Computed values

DFT (r2SCAN) run on Ta3NbW2Ag2 (No. 25) finished: volume = 17.3 Å³/atom
DFT-PBEsol run on Ta5Ru (C2/m), -1.5% biaxial strain in the (001) plane, other dimensions held finished: calculated band gap = 0.00 eV
DFT (LDA) run on Mo2Pt3 (No. 156), at 12 GPa finished: calculated band gap = 0.00 eV
hybrid DFT (HSE06) run on In4AlN5 (No. 8), -0.5% biaxial strain in the (001) plane finished: calculated band gap = 1.11 eV
SOGGA run on Hf11Ru (Immm), on the lattice of Nb11Ru finished: density of states within about 0.4 eV of the Fermi level = 1.077 states/eV per atom
DFT-PBEsol run on AlB2-type tantalum diboride (No. 191) (remark: without LO-TO splitting) finished: highest zone-center phonon frequency = 814 cm-1
DFT (LDA) run on AuCuZn4 (No. 12) finished: density of states within about 0.2 eV of the Fermi level = 0.211 states/eV per atom
MACE-MPA-0 (machine-learned potential) run on Ti6Si2BC (No. 12), +2% biaxial strain in the (001) plane finished: volume = 14.0 Å³/atom